{"compound": "triclinic AlPO3Se", "space_group": "P1, no. 1", "method": "r²SCAN", "hole effective mass (harmonic mean over directions) [mₑ]": 2.506}
{"compound": "MgAcGeBr", "space_group": "R-3m", "method": "r2SCAN+D3(BJ)", "cell parameter a [angstrom]": 4.553, "c lattice constant [angstrom]": 40.99, "theoretical density [g cm⁻³]": 5.469, "nearest-neighbor distance averaged over all atoms [angstrom]": 2.963, "shortest center-to-vertex distance in the Mg coordination polyhedron [angstrom]": 2.756, "distance from magnesium to the furthest atom in its first coordination sphere [angstrom]": 2.786}